First-principles data

When a free-standing 2D crystal of W2Se3Te (No. 10) (2 layers) is calculated with TASK, the mean electron effective mass is 0.39 m_e.

When LaFeAl4(001) surface (No. 51) (6.9 Å film) is calculated with DFT-HSE06, the calculated band gap is 0.0 eV.

When Fe2Ir (No. 12) is calculated with DFT-r2SCAN, the volume is 13 Å³/atom.

When the O_C defect (site 1 of 2) in Nb4WC2N3 (No. 156) (1 in 8) is calculated with DFT-r2SCAN, the substitution energy is -4.1 eV.

When Cs3Au2Br(101) surface (No. 123) (8.0 Å film) is calculated with DFT-r2SCAN, the ionization energy is 3.1 eV.

When the neutral Pd_Si defect in Pd8Si2S (No. 2) (33-atom cell) is calculated with DFT-r2SCAN, the mean outward shift of the defect site's first shell of neighbours is 0.184 Å and the largest shift of a host atom is 0.825 Å.

We ran r2SCAN+rVV10 on the P_Ge defect (site 7 of 7) in Ge7Si (No. 6) (1 in 28) and found that its substitution energy is 0.5 eV.

We ran r2SCAN+rVV10 on the neutral V_Mo defect (site 1 of 3) in TaMo3S7Te (No. 156) (36-atom cell, from the pure elements) and found that its formation energy is 4.1 eV.